Task: estimate the r2SCAN+rVV10 result for AgNi2AlO4 (silver nickel aluminum oxide) [I-42m].
Answer: largest spin moment on one atom 1.587 μB

Task: estimate the TASK result for barium iron tantalate [Fm-3m] (at the lattice parameters of Ba2AlTaO6).
Answer: largest spin moment on one atom 4.243 μB

Task: estimate the HSE06 result for BeMn3Se4 [R3m] (remark: not the ground state).
Answer: largest spin moment on one atom 4.597 μB

Q: What does r²SCAN give for stannite-type CuMn2InSe4 [I-42m] (-1.5% biaxial strain in the (001) plane)?
A: The largest spin moment on one atom is 4.342 μB, the energy relative to the unstrained cell is 1.899 meV/atom and the mean in-plane stress, positive in tension is -0.830 GPa.